DFT results

the RPA on formation and cohesion (on PBEsol's orbitals) run on KAgSe (P4/nmm) finished: RPA cohesive energy = 2.72 eV atom⁻¹, RPA formation energy = -0.78 eV atom⁻¹
the RPA on formation and cohesion (on PBEsol's orbitals) run on Sn₂Li₉Si (P3̄m1, trigonal) finished: RPA cohesive energy = 2.34 eV atom⁻¹